First-principles data

ScNi5 (space group Cmmm) / SCAN (remark: doubtful: it includes the strain energy of another functional's geometry) / formation energy: -0.22 eV/atom
MgHg4S5 (space group R3m) / mBEEF / formation energy: -0.45 eV/atom
NbVFe (space group Imma) / revTPSS (remark: doubtful: it includes the strain energy of another functional's geometry) / formation energy: -0.14 eV/atom
NbTa2W3 (space group Amm2) / PBEsol / formation energy: -0.07 eV/atom
AgAs (space group P-3m1) / rev-vdW-DF2 (remark: doubtful: it includes the strain energy of another functional's geometry) / formation energy: 0.22 eV/atom
Ba2CaZnC4O12 (space group Pm) / HSE06 (remark: doubtful: it includes the strain energy of another functional's geometry) / formation energy: -2.14 eV/atom
Lu3AsS2 (space group P-3m1) / HSE06 (remark: doubtful: it includes the strain energy of another functional's geometry) / formation energy: -1.91 eV/atom
CsRbBr2 (space group R-3m) / LDA / formation energy: -2.02 eV/atom
In2Al5P3As4 (space group R3m) / HSE06 (remark: doubtful: it includes the strain energy of another functional's geometry) / formation energy: -0.55 eV/atom
Ca2RuGa3 (space group R-3m) / r2SCAN / formation energy: -0.47 eV/atom
NaCd2GaO4 (space group I-42m) / r2SCAN / formation energy: -1.60 eV/atom
K3Cu3P2 (space group R-3m) / GAM (remark: doubtful: it includes the strain energy of another functional's geometry) / formation energy: -0.16 eV/atom